Calculated properties

crystal & method & remark & result \\
\hline
amorphous Al0.56Si0.44O1.008N0.474 & HSE06 & a learned potential made the glass & theoretical electronic band gap taking tail states into account 4.32 eV \\
amorphous Zr56Al44 oxide & r2SCAN+rVV10 & a learned potential made the glass & density (d) 4.667 g/cm³; Young's modulus 151 GPa; average coordination number of the cations 5.70; avg. bond length 2.014 Å; ΔE_f -3.48 eV atom⁻¹ \\
amorphous Si29In17Se54 & r2SCAN with HSE06's shift & a learned potential made the glass & optical constant n at 1550 nm 2.761 \\
amorphous Y50Hf30Al20 oxide & r2SCAN with HSE06's shift & a learned potential made the glass & theoretical Tauc bandgap E_g 5.58 eV; optical constant n at 633 nm 1.982 \\